Calculated properties

| Compound | Case | Functional | Remark | Result |
|---|---|---|---|---|
| gas-phase reaction Bi(vinyl)3 → BiH(vinyl)2 + C2H2 | - | CCSD(T)//PBE0-D3(BJ) | not checked against measurements | reaction enthalpy at 298 K 150.6 kJ/mol |
| gas-phase reaction TiCl3(OtBu) → TiCl3(OH) + Me2C=CH2 | - | r²SCAN-D4//PBE0-D3(BJ) | not checked against measurements | reaction enthalpy at 298 K 96.4 kJ/mol |
| the gas-phase reaction NbF4 → NbF3 + F | - | PBE0-D3(BJ) | not checked against measurements; a ground state's spin is unsure | reaction enthalpy at 298 K 544.5 kJ/mol; reaction entropy at 298 K and 1 bar 147 J/(mol K) |
| gas-phase reaction Al(Me-amd)(CH3)2 → Al(CH3NC(CH2)NCH3)(CH3) + CH4 | Me-amd: N,N'-dimethylacetamidinate | RPBE//PBE0-D3(BJ) | not checked against measurements | reaction enthalpy at 298 K 113.0 kJ/mol |
| homogeneous gas-phase protolytic reaction between WOCl₄ and HCOOH producing WO(HCOO)Cl₃ and HCl | - | PBE0-D3(BJ)//ωB97X-D3(BJ) | the same calculation in ωB97M-V missed its lab check on transition metals' reaction enthalpies | reaction enthalpy at 298 K 4.1 kJ/mol |
| the gas-phase reaction AlHBr2 → AlBr2 + H | - | ωB97M(2)//PBE0-D3(BJ) | not checked against measurements | reaction enthalpy at 298 K 345.2 kJ/mol |
| gas-phase oxidative addition Ir(C2H4)Cp + SiH2Cl2 → Ir(SiH2Cl)(C2H4)CpCl | - | ωB97M-V//ωB97X-D3(BJ) | this method missed its lab check on transition metals' reaction enthalpies | reaction enthalpy at 298 K -179.0 kJ/mol; Gibbs energy of reaction at 100 °C and 1 bar -110.5 kJ/mol; Gibbs energy of reaction at 200 °C and 1 bar -91.7 kJ/mol; Gibbs energy of reaction at 300 °C and 1 bar -73.0 kJ/mol; Gibbs energy of reaction at 400 °C and 1 bar -54.4 kJ/mol |
| gas-phase reaction Si(CH3)3(N(C(CH3)(NCH(CH3)2))(CH(CH3)2)) → Si(CH3)3(N(C(CH3)(N))(CH(CH3)2)) + CH3CHCH3 | - | rev-vdW-DF2//PBE0-D3(BJ) | not checked against measurements | reaction enthalpy at 298 K 308.1 kJ/mol |
| the gas-phase reaction Ir(MeCp)(cod) + H2 → IrH(cod) + MeCpH | cod: 1,5-cyclooctadiene | ωB97M-V//PBE0-D3(BJ) | not checked against measurements | reaction enthalpy at 298 K 243.7 kJ/mol; Gibbs energy of reaction at 298 K and 1 bar 220 kJ/mol; Gibbs energy of reaction at 500 K and 1 bar 203 kJ/mol; Gibbs energy of reaction at 700 K and 1 bar 187 kJ/mol |
| gas-phase reaction Pt(CH3)3Cp → Pt(CH3)Cp + C2H6 | - | r²SCAN-D4//PBE0-D3(BJ) | not checked against measurements; a ground state's spin is unsure | reaction enthalpy at 298 K 101.0 kJ/mol |
| gas-phase reaction Zn(nPr)2 → ZnH(nPr) + propene | - | ωB97M-V//PBE0-D3(BJ) | not checked against measurements | reaction enthalpy at 298 K 92.2 kJ/mol; Gibbs energy of reaction at 298 K and 1 bar 40 kJ/mol; Gibbs energy of reaction at 500 K and 1 bar 2 kJ/mol; Gibbs energy of reaction at 700 K and 1 bar -36 kJ/mol |
| gas-phase reaction MoH2(EtCp)2 → MoH2(EtCp) + EtCp | - | optB88-vdW//PBE0-D3(BJ) | not checked against measurements; a ground state's spin is unsure | reaction enthalpy at 298 K 488.6 kJ/mol |
| gas-phase reaction Al(Me-amd)(CH3)2 → AlH(CH3)2 + CH3NC(CH3)NCH2 | Me-amd: N,N'-dimethylacetamidinate | r²SCAN+rVV10//PBE0-D3(BJ) | the same calculation in ωB97M-V missed its lab check | reaction enthalpy at 298 K 329.2 kJ/mol |
| the gas-phase protolysis HfI4 + N2H4 → Hf(NH2NH)I3 + HI | - | PBE0-D3(BJ)//ωB97X-D3(BJ) | the same calculation in ωB97M-V missed its lab check on transition metals' reaction enthalpies | reaction enthalpy at 298 K 4.3 kJ/mol |
| gas-phase reaction WOBr4 → WOBr3 + Br | - | RPBE//PBE0-D3(BJ) | not checked against measurements | reaction enthalpy at 298 K 199.6 kJ/mol |
| gas-phase reaction Ir(EtCp)(chd) → Ir(cyclo[C(CH2)CHCHCHCH])(chd) + CH3 | chd: 1,3-cyclohexadiene | ωB97M-V//PBE0-D3(BJ) | not checked against measurements | reaction enthalpy at 298 K 343.7 kJ/mol |
| gas-phase reaction cyclo[CH(CH2CH3)CH2CH2CH2CH2CH2] → cyclo[CH(CH2)CH2CH2CH2CH2CH2] + CH3 | - | rev-vdW-DF2//PBE0-D3(BJ) | not checked against measurements | reaction enthalpy at 298 K 365.3 kJ/mol |
| the gas-phase addition MoO2Cl2 + BCl3 → MoO(BCl2O)Cl3 | - | PBE0-D3(BJ)//ωB97X-D3(BJ) | not checked against measurements | reaction enthalpy at 298 K -47.0 kJ/mol |
| gas-phase reaction GaH2(vinyl) → GaH + C2H4 | - | ωB97M(2)//PBE0-D3(BJ) | not checked against measurements | reaction enthalpy at 298 K 63.1 kJ/mol |
| protonolysis reaction TiBr₄ + CH₃CH(CH₃)OH → Ti(CH₃CH(CH₃)O)Br₃ + HBr in the gas phase | - | PW6B95-D3(BJ)//ωB97X-D3(BJ) | the same calculation in ωB97M-V missed its lab check on transition metals' reaction enthalpies | reaction enthalpy at 298 K -23.2 kJ/mol |
| gas-phase reaction Rh(acac)(cod) → Rh(CH3)(cod) + CH3C(O)CHCO | acac: acetylacetonate, cod: 1,5-cyclooctadiene | r²SCAN+rVV10//PBE0-D3(BJ) | not checked against measurements | reaction enthalpy at 298 K 308.1 kJ/mol |
| the gas-phase silylation AlH(CH3)2 + SiHCl3 → AlH(SiCl3)(CH3) + CH4 | - | CCSD(T)//ωB97X-D3(BJ) | not checked against measurements | reaction enthalpy at 298 K -9.2 kJ/mol |
| gas-phase protolysis MoH2Cp2 + CH3OH → MoH2(CH3O)Cp + CpH | - | r²SCAN-D4//ωB97X-D3(BJ) | the same calculation in ωB97M-V missed its lab check on transition metals' reaction enthalpies | reaction enthalpy at 298 K 129.6 kJ/mol |
| homogeneous gas-phase protolytic reaction between TiF₄ and H₂O₂ producing Ti(OOH)F₃ and HF | - | r²SCAN-D4//ωB97X-D3(BJ) | the same calculation in ωB97M-V missed its lab check on transition metals' reaction enthalpies | reaction enthalpy at 298 K 17.3 kJ/mol |
| gas-phase ligand substitution of TaI₅ with SiH₃N(CH₃)₂, giving Ta(N(CH₃)₂)I4 and releasing SiH₃I | - | PW6B95-D3(BJ)//ωB97X-D3(BJ) | not checked against measurements | reaction enthalpy at 298 K -34.5 kJ/mol |
| gas-phase protolysis CuCl + HN(CH3)2 → Cu(N(CH3)2) + HCl | - | PW6B95-D3(BJ)//ωB97X-D3(BJ) | the same calculation in ωB97M-V missed its lab check on transition metals' reaction enthalpies | reaction enthalpy at 298 K 148.2 kJ/mol |
| gas-phase protolysis Pt(CH3)2(cod) + HI → Pt(CH3)(cod)I + CH4 | cod: 1,5-cyclooctadiene | PBE0-D3(BJ)//ωB97X-D3(BJ) | the same calculation in ωB97M-V missed its lab check on transition metals' reaction enthalpies | reaction enthalpy at 298 K -157.9 kJ/mol |
| gas-phase reaction HfCp2Cl2 + Si(O)(OSiH3)2 → Hf(OSiCl(OSiH3)2)Cp2Cl | second reactant: a molecular model of a silanone, which is an Si=O; surface modeled: silica | r²SCAN-D4//ωB97X-D3(BJ) | not checked against measurements | reaction enthalpy at 298 K -285.5 kJ/mol |
| the gas-phase reaction Al(EtCp)I2 → AlHI2 + cyclo[C(CHCH3)CHCHCHCH] | - | RPBE//PBE0-D3(BJ) | not checked against measurements | reaction enthalpy at 298 K 122.5 kJ/mol |
| gas-phase ligand exchange between IrF₆ and Si₂H₆ to form IrHF₅ and SiH₃SiH₂F | - | CCSD(T)//ωB97X-D3(BJ) | not checked against measurements; strong spin-orbit coupling is left out | reaction enthalpy at 298 K -138.0 kJ/mol |
| gas-phase reaction CoCp(chd) + NH3 → Co(NH2)(chd) + CpH | chd: 1,3-cyclohexadiene | ωB97M(2)//PBE0-D3(BJ) | not checked against measurements; far from the other functionals; a ground state's spin is unsure | reaction enthalpy at 298 K 367.4 kJ/mol |
| gas-phase reaction CoCp(CO) + HOSiH2OSiH2OH → CoH(OSiH2OSiH2OH)Cp(CO) | second reactant: a molecular model of a pair of neighbouring silanols; surface modeled: silica | PW6B95-D3(BJ)//ωB97X-D3(BJ) | not checked against measurements | reaction enthalpy at 298 K 16.9 kJ/mol |